Within PBEsol on HSE06 geometries, Cd on Al's site in wurtzite AlN [P63mc] (charge 0, spin 1/2, about C3v symmetry, nucleus: Al with 4 N at 1.89 to 1.92 Å, 7.14 Å from the atom with the most spin) is found to have a ²⁷Al CQ of 2.22 MHz and a net unpaired spin inside the atomic Voronoi polyhedron of 0.002 electrons.